First-principles data

Compound, Symmetry, System, Functional, Remark, DOS near EF (about ±0.4 eV) [states/eV per atom], Spin polarisation in the vicinity of the Fermi level [%], Cell spin magnetic moment [Bohr magnetons], Maximum local spin moment [Bohr magnetons]
L12 PtNi3, -, "iridium incorporated on the platinum sublattice (Ir_Pt), 1 out of 8", HSE06, "doubtful: the cells may be in different spin or electronic states, so their differences needn't come from the stated change", 0.376, -55.98, 26.46, 1.158
1T-vanadium(IV) selenide, "P-3m1, No. 164", "aluminum incorporated on the vanadium sublattice (Al_V), 1 out of 9", rVV10, -, 0.713, 5.50, 0.443, 0.311